Simulation summary

With r²SCAN on r²SCAN+rVV10 geometries, we obtain for an O atom (in C9H24HfN3O3; bonded to 2 O, and to Hf of the surface) of the adsorbed product of the step O-Hf(NEtMe)3* + O3 → O-Hf(NEtMe)2(NMeCHMe-OOOH)* (earlier: Hf(NEtMe)4 binds at O-H and loses NEtMe as HNEtMe) on hydroxylated monoclinic HfO2(-111), with 2.3 terminal OH and 2.3 bridging OH per nm² (coverage 0.76 per nm²) (remark: the product may have lower forms) a ground-state partial charge on O from Bader analysis of -0.16 e.

With r²SCAN on r²SCAN+rVV10 geometries, we obtain for an O atom (in a molecule with no bond to the surface; bonded to C and Si) of intact adsorbed Si(nPr)(OMe)3 on amorphous SiO2 with a surface OH density of 4.1 nm⁻² (surface coverage 0.69 nm⁻²) (remark: one small patch, and a learned potential made the glass; the surface is metastable, as it has a lower form) a ground-state partial charge on O from Bader analysis of -1.39 e, a net Bader charge of the core-ionized oxygen atom, core-hole charge included of -0.77 e and an adsorbate Bader electron gain in the core-hole state (overstates charge transfer) of 0.06.

With r²SCAN, we obtain for C on O's site next to interstitial H in α-Al2O3 in R-3c (charge +1) a Bader charge of one O atom 1.8 Å from the defect center of -1.37 e, a mean QTAIM charge q(Al) of 2 atoms 1.9 Å from the centre of the defect of 2.48 e, a mean QTAIM charge q(O) of 2 atoms 2.3 Å from the centre of the defect of -1.67 e, a Bader charge of one Al atom 2.4 Å from the defect center of 2.49 e, a Bader charge of one O atom 2.5 Å from the defect center of -1.67 e and a Bader charge of one Al atom 2.7 Å from the defect center of 2.50 e.

Calculations on a surface O atom (bonded to H and Zn, and to In of the adsorbate; donating an H bond to O; 0.6 Å above the adsorbate-free surface's top heavy atom) beside the adsorbed product of the step O-InMe2* + H2O → O-InMe(OH)* + CH4 (earlier: InMe3 binds at O-H and loses Me as CH4) on hydroxylated wurtzite ZnO(0001), with 5.6 bridging OH per nm² (coverage 0.92 per nm²) with r²SCAN on r²SCAN+rVV10 geometries (remark: the slab has an unscreened polarization field; the product may have lower forms) yield a ground-state partial charge on O from Bader analysis of -1.33 e and a net Bader charge of the core-ionized oxygen atom, core-hole charge included of -0.83 e.

Calculations on an As_Ge center in argutite (GeO2) (charge -1, atom: O with 2 Ge at 1.84 to 1.85 Å and 1 As at 2.03 Å, 2.0 Å from the defect) with r²SCAN yield a ground-state q_Bader(O) of -1.26 e and a Δq_Bader(O) relative to the pristine bulk of 0.03 e.

With r²SCAN, we obtain for a Se_O center in InGaZnO4 in #10 (Ga and Zn ordered in rows, charge +2, on the O site with 2 Ga at 1.90 Å and 2 Zn at 1.99 to 2.34 Å, atom: O with 1 Se at 1.84 Å and 2 In at 2.16 to 2.48 Å, 1.8 Å from the defect) a ground-state q_Bader(O) of -1.12 e and a Δq_Bader(O) relative to the pristine bulk of 0.16 e.

Calculations on Ga on In's site next to interstitial F in bixbyite In2O3 in Ia-3 (charge -1, on the In site with 6 O at 2.18 Å) with r²SCAN yield a Bader charge of one O atom 4.5 Å from the defect center of -1.28 e and a mean QTAIM charge q(In) of 2 atoms 5.6 Å from the centre of the defect of 1.94 e.